1. CdHg4Se3Te2 [Cm], neutral Te-on-Se antisite (site 2 of 3), 30-atom cell, from the pure elements: DFT-r2SCAN formation energy 0.13 eV